Computed values

With r²SCAN with independent particles and HSE06's gap, at long wavelengths, we obtain for ZrHfO2Se2 in P21, #4 a long-wave birefringence by independent particles of 0.017 and a long-wave refractive index by independent particles of 2.71.
With r²SCAN with independent particles and HSE06's gap, at long wavelengths, we obtain for Ti12Hg7Sr5O36 in Immm, #71 a long-wave birefringence by independent particles of 0.079.
With r²SCAN+rVV10 with independent particles and G0W0's gap, at long wavelengths, we obtain for InAlO3 in P63/mmc a long-wave birefringence by independent particles of 0.042 and a long-wave refractive index by independent particles of 1.81.
With r²SCAN with independent particles and HSE06's gap, at long wavelengths, we obtain for Na3Hg6Sn4F23 in P1 a long-wave birefringence by independent particles of 0.429 and a long-wave refractive index by independent particles of 1.78.
Calculations on LaOBr3 in Cmc21, #36 with r²SCAN+rVV10 with independent particles and HSE06's gap, at long wavelengths yield a long-wave birefringence by independent particles of 0.548 and a long-wave refractive index by independent particles of 2.04.
With r²SCAN+rVV10 with independent particles and HSE06's gap, at long wavelengths, we obtain for InSnCl3 in Cmc21 a long-wave birefringence by independent particles of 0.034 and a long-wave refractive index by independent particles of 2.24.
Calculations on GeTe in Pnma with r²SCAN+rVV10 with independent particles and G0W0's gap, at long wavelengths yield a long-wave birefringence by independent particles of 0.708 and a long-wave refractive index by independent particles of 4.08. When GeTe (distorted rock-salt, R3m) is measured, the refractive index is 6 (electronic part, low-frequency (long-wavelength) limit).
Calculations on Li2CaTeI2 in R3m with r²SCAN+rVV10 with independent particles and HSE06's gap, at long wavelengths yield a long-wave birefringence by independent particles of 0.012 and a long-wave refractive index by independent particles of 2.02.